Computed values

crystal  case  method  remark  result
bare Si(100), with buckled dimers (p(2×2))  surface Si atom (bonded to 3 Si, and to Si of the adsorbate; 0.2 Å below the adsorbate-free surface's top heavy atom) beside reacted SiMe3(OH) (split into C3H9Si (on Si) and OH (on Si)), coverage 0.85 per nm²  r2SCAN ΔSCF on r2SCAN+rVV10 geometries  its lab check passed, but had no case like this; other products may be lower  binding energy E_b of the silicon 2p3/2 level with respect to the vacuum level of the surface without adsorbates (calibrated to one measured line) 104.13 eV; Si 2p3/2 core-level shift with respect to the substrate line -0.11 eV; initial-state contribution to the Si 2p3/2 core-level shift relative to the substrate peak -0.23 eV; Si 2p3/2 core-level shift from the substrate line (final-state part only) 0.12 eV
hydroxylated monoclinic HfO2(-111), with 2.3 terminal OH and 2.3 bridging OH per nm²  Si atom (bonded to 4 Cl, and to O of the surface) of intact adsorbed SiCl4, coverage 0.76 per nm²  HSE06 ΔSCF on r2SCAN+rVV10 geometries  its lab check passed, but had no case like this; at best metastable, as a reacted form is lower  binding energy E_b of the silicon 2p3/2 level with respect to the vacuum level of the surface without adsorbates (calibrated to one measured line) 108.98 eV
clean monoclinic ZrO2(-111) slab  Si atom (in SiH3; bonded to 3 H, and to O of the surface) of reacted trisilylamine (split into SiH3 (on O) and H6NSi2 (on Zr)), coverage = 0.75/nm2  HSE06 ΔSCF on r2SCAN+rVV10 geometries  its lab check passed, but had no case like this; other products may be lower  binding energy E_b of the silicon 2p3/2 level with respect to the vacuum level of the surface without adsorbates (calibrated to one measured line) 106.50 eV
bare CoSi2(111), ending in a Si-Co-Si trilayer  surface Si atom (bonded to 3 Co and 3 Si, and to O of the adsorbate; level with the adsorbate-free surface's top heavy atom) beside intact adsorbed Si(OEt)4, coverage 0.91 per nm²  PBEsol ΔSCF on r2SCAN+rVV10 geometries  its lab check passed, but had no case like this  Si 2p3/2 core-level binding energy (CLBE, Fermi-level reference, aligned to one measured peak) 99.91 eV; Si 2p3/2 core-level shift with respect to the substrate line 0.33 eV
amorphous Si3N4 surface with 4.3 NH2 and 4.3 NH groups per nm²  surface Si atom (bonded to 3 N, and to F of the adsorbate; 1.8 Å below the adsorbate-free surface's top heavy atom; Si-N 1.73 to 1.76 Å, Si-adsorbate F 1.61 Å) beside reacted F2 (split into 2 × F (on Si)), coverage = 0.86/nm2  PBEsol ΔSCF on r2SCAN+rVV10 geometries  its lab check passed, but had no case like this; one small patch, and a learned potential made the glass; the surface is metastable, as it has a lower form; other products may be lower  binding energy E_b of the silicon 2p3/2 level with respect to the vacuum level of the surface without adsorbates (calibrated to one measured line) 105.74 eV; Si 2p3/2 core-level shift with respect to the substrate line 0.63 eV
amorphous SiO2 with a surface OH density of 4.1 nm⁻²  Si atom (in C4H10OSi; bonded to O and C, and to 2 O of the surface) of the adsorbed product of the step O-H* + O-Si(nPr)(OMe)2* → (O)2Si(nPr)(OMe)* + MeOH (earlier: Si(nPr)(OMe)3 binds at O-H and loses OMe as MeOH), coverage = 0.69/nm2  PBEsol ΔSCF on r2SCAN+rVV10 geometries  its lab check passed, but had no case like this; one small patch, and a learned potential made the glass; the surface is metastable, as it has a lower form; the product may have lower forms  binding energy E_b of the silicon 2p3/2 level with respect to the vacuum level of the surface without adsorbates (calibrated to one measured line) 107.98 eV; Si 2p3/2 core-level shift with respect to the substrate line -0.61 eV
clean NiSi(010) surface (indexed in Pnma with b as the shortest axis)  surface Si atom (bonded to 4 Ni and Si, and to Cl of the adsorbate; 0.1 Å above the adsorbate-free surface's top heavy atom; one of 2 alike) beside intact adsorbed SnCl4, coverage = 0.89/nm2  RPBE ΔSCF on r2SCAN+rVV10 geometries  its lab check passed, but had no case like this; the thin slab distorts; the surface is metastable, as it has a lower form; partly dissociated, with a bond stretched by over 18%; at best metastable, as a reacted form is lower  Si 2p3/2 core-level binding energy (CLBE, Fermi-level reference, aligned to one measured peak) 99.96 eV; Si 2p3/2 core-level shift with respect to the substrate line 0.29 eV
bare C54-TiSi2(001)  surface Si atom (bonded to 2 Si and 3 Ti, and to O of the adsorbate; 0.2 Å below the adsorbate-free surface's top heavy atom) beside reacted O3 (split into 3 × O (on Si and Ti)), coverage 0.64 per nm²  r2SCAN ΔSCF on r2SCAN+rVV10 geometries  its lab check passed, but had no case like this; the thin slab distorts; the surface is metastable, as it has a lower form; other products may be lower  Si 2p3/2 core-level binding energy (CLBE, Fermi-level reference, aligned to one measured peak) 99.85 eV; Si 2p3/2 core-level shift with respect to the substrate line 0.87 eV; initial-state contribution to the Si 2p3/2 core-level shift relative to the substrate peak 0.79 eV; Si 2p3/2 core-level shift from the substrate line (final-state part only) 0.08 eV
clean α-Al2O3(0001)  Si atom (bonded to N and 3 C; one of 2 alike) of intact adsorbed SiMe3(NHSiMe3), coverage = 0.73/nm2  HSE06 ΔSCF on r2SCAN+rVV10 geometries  its lab check passed, but had no case like this  binding energy E_b of the silicon 2p3/2 level with respect to the vacuum level of the surface without adsorbates (calibrated to one measured line) 106.30 eV
bare Ir(111)  Si atom (in ClSi; bonded to Cl, and to 3 Ir of the surface) of reacted SiH3Cl (split into ClSi (on Ir) and 3 × H (on Ir)), coverage 0.98 per nm²  r2SCAN ΔSCF on r2SCAN+rVV10 geometries  its lab check passed, but had no case like this; other products may be lower  Si 2p3/2 core-level binding energy (CLBE, Fermi-level reference, aligned to one measured peak) 100.37 eV
uncovered (100) face of Si0.5Ge0.5, reconstructed into asymmetric dimers with primitive (2×2) periodicity  surface Si atom (bonded to 2 Si and Ge, and to N of the adsorbate; 0.6 Å below the adsorbate-free surface's top heavy atom) beside intact adsorbed pyridine, coverage = 0.82/nm2  r2SCAN ΔSCF on r2SCAN+rVV10 geometries  one random arrangement of the alloy  binding energy E_b of the silicon 2p3/2 level with respect to the vacuum level of the surface without adsorbates (calibrated to one measured line) 104.78 eV; Si 2p3/2 core-level shift with respect to the substrate line 0.57 eV; initial-state contribution to the Si 2p3/2 core-level shift relative to the substrate peak 0.38 eV; Si 2p3/2 core-level shift from the substrate line (final-state part only) 0.19 eV
bare RuAl (110) substrate  Si atom (in H4NSi3; bonded to 2 H and N, and to Ru of the surface) of reacted trisilylamine (split into H4NSi3 (on Al and Ru) and 5 × H (on Ru)), coverage = 1.00/nm2  RPBE ΔSCF on r2SCAN+rVV10 geometries  its lab check passed, but had no case like this; other products may be lower  Si 2p3/2 core-level binding energy (CLBE, Fermi-level reference, aligned to one measured peak) 99.40 eV